Computed values

Cu2ScGaO4 (space group P-3m1, No. 164) by WC => CBM effective mass 0.47 m_e